compound	space group	functional	result
V5IrPt4	P4/mmm	DFT (r2SCAN)	Bader partial charge averaged over V sites 1.13 e; Bader partial charge averaged over Ir sites -1.20 e; Bader partial charge averaged over Pt sites -1.11 e
calcium pyroborate	No. 14	DFT (r2SCAN)	elastic tensor component C<sub>44</sub> 38.8 GPa; elastic tensor component C<sub>55</sub> 40.2 GPa; elastic tensor component C<sub>66</sub> 41.9 GPa; elastic tensor component C<sub>15</sub> -8.6 GPa; elastic tensor component C<sub>25</sub> -16.5 GPa; elastic tensor component C<sub>35</sub> -38.0 GPa